compound & space group & case & theory & remark & energy of substitution [eV] \\
\hline
tetragonal BaFe₂PAs & No. 107 & cesium-on-barium substitution, 1 in every 5 substituted & vdW-DF-cx & doubtful: it includes the strain energy of another functional's geometry & 1.9 \\
gamma-InSe & No. 160 & silicon-on-indium substitution (site 1 of 2), 1 in every 14 substituted & r²SCAN+rVV10 & - & 2.1 \\
osbornite (TiN) & - & oxygen-on-nitrogen substitution, 1 in every 16 substituted & DFT-PBE & doubtful: it includes the strain energy of another functional's geometry & -1.7 \\
tetragonal ScSnSe₂I & No. 119 & aluminum-on-tin substitution, 1 in every 5 substituted & PET-OMat-S (machine-learned potential) & - & 0.1 \\
hexagonal HgZnS₂ & No. 186 & chlorine-on-sulfur substitution (next to 1 Hg and 3 Zn), 1 in every 16 substituted & DFT-r2SCAN & - & 0.7 \\
In2GaSbAs2 & P3m1 & Si substituting for Ga (next to 3 As and 1 Sb), 1 in 6 & DFT-r2SCAN & - & 1.6 \\
hexagonal TaSiC₂ & No. 186 & chromium-on-tantalum substitution, 1 in every 8 substituted & MACE-MPA-0 (machine-learned potential) & - & 0.7 \\
tetragonal PtCuAl₄ & No. 97 & indium-on-aluminum substitution, 1 in every 16 substituted & DFT-PBEsol & doubtful: it includes the strain energy of another functional's geometry & 0.6 \\
HfZr3O8 & Amm2 & Y substituting for Zr (site 2 of 2), 1 in 6 & PET-OMat-S (machine-learned potential) & - & 2.0 \\
trigonal VMoSTe₃ & No. 156 & arsenic-on-tellurium substitution (site 2 of 3), 1 in every 12 substituted & DFT-r2SCAN & doubtful: it includes the strain energy of another functional's geometry & 0.7 \\
Cs2PtI6 & Fm-3m & Ga substituting for Pt, 1 in 4 & r²SCAN+rVV10 & doubtful: it includes the strain energy of another functional's geometry & -0.4 \\
WMo3S4Te4 & P3m1 & Sb substituting for Te (site 1 of 4), 1 in 12 & optB88-vdW & doubtful: it includes the strain energy of another functional's geometry & 0.9 \\
monoclinic YScSi₂O₇ & No. 5 & aluminum-on-silicon substitution, 1 in every 6 substituted & r²SCAN+D3(BJ) & doubtful: it includes the strain energy of another functional's geometry & 2.8 \\
trigonal Te & - & substitutional phosphorus dopant, 1 in every 27 substituted & PBE+D3(BJ) & doubtful & 0.4 \\
orthorhombic SiCO₄ & No. 20 & boron-on-carbon substitution, 1 in every 4 substituted & PET-OMat-S (machine-learned potential) & - & -2.3 \\
rhombohedral In₃GaP₂As₂ & No. 160 & silicon-on-arsenic substitution (next to 3 Ga and 1 In), 1 in every 8 substituted & PET-OMat-S (machine-learned potential) & - & 1.2 \\
hexagonal W₃MoS₈ & No. 187 & vanadium-on-molybdenum substitution, 1 in every 4 substituted & r²SCAN+D3(BJ) & - & 0.0 \\
hexagonal WSSe & No. 187 & vanadium-on-tungsten substitution (next to 6 S), 1 in every 8 substituted & DFT (LDA) & doubtful: it includes the strain energy of another functional's geometry & -0.3 \\
monoclinic In₂GaAlN₄ & No. 4 & iron-on-gallium substitution, 1 in every 4 substituted & SevenNet-0 (machine-learned potential) & - & 2.0 \\
monoclinic Ge₂Sb₂Te₅ & No. 8 & bismuth-on-germanium substitution (site 2 of 2), 1 in every 8 substituted & rev-vdW-DF2 & doubtful: it includes the strain energy of another functional's geometry & -0.2 \\
trigonal SnGe & No. 164 & phosphorus-on-germanium substitution, 1 in every 18 substituted & r²SCAN+SOC & doubtful: it includes the strain energy of another functional's geometry & 0.6 \\
trigonal GeSi₁₁ & No. 156 & arsenic-on-silicon substitution (site 3 of 11), 1 in every 33 substituted & DFT (LDA) & - & 0.4 \\
tetragonal Mg₂SSe & No. 119 & phosphorus-on-sulfur substitution, 1 in every 8 substituted & PET-OMat-S (machine-learned potential) & - & 2.8 \\
Ag2GaAlO4 & P-3m1 & Ge substituting for Ga, 1 in 4 & MACE-MPA-0 (machine-learned potential) & - & 0.7 \\
trigonal La₂O₂Se & No. 164 & europium-on-lanthanum substitution, 1 in every 12 substituted & DFT-PBEsol & - & 1.5 \\
A15 Mo₃Si & - & germanium-on-silicon substitution, 1 in every 8 substituted & DFT-PBEsol & - & 0.6 \\
trigonal HfZrS₄ & No. 164 & selenium-on-sulfur substitution (next to 3 Hf), 1 in every 16 substituted & PBE+D3(BJ) & - & 0.6 \\
rhombohedral CdSiCTe & No. 160 & indium-on-cadmium substitution, 1 in every 7 substituted & DFT-r2SCAN & - & -0.7 \\
trigonal Mg₂HgZn₃S₆ & No. 156 & indium-on-zinc substitution (site 2 of 3), 1 in every 9 substituted & MACE-MPA-0+D3(BJ) (machine-learned potential) & - & 0.5 \\
rhombohedral YInScAlO₆ & No. 146 & tin-on-aluminum substitution, 1 in every 4 substituted & r²SCAN+D3(BJ) & doubtful: it includes the strain energy of another functional's geometry & 5.8 \\
SnSi4C5 & P3m1 & In substituting for Sn, 1 in 4 & DFT (LDA) & doubtful: it includes the strain energy of another functional's geometry & 0.8 \\
Si2GeSn & P-4m2 & Sb substituting for Sn, under +2% of biaxial strain in the (001) plane, 1 in 8 & DFT (LDA) & doubtful: it includes the strain energy of another functional's geometry & 0.5 \\